Computed values

Mo<sub>2</sub>NbCN<sub>2</sub> (I4mm, #107) by PBEsol => mean atomic volume 10.6 Å³/atom
SrZn<sub>2</sub>As<sub>2</sub> (P-3m1, #164) by WC => mean atomic volume 21.9 Å³/atom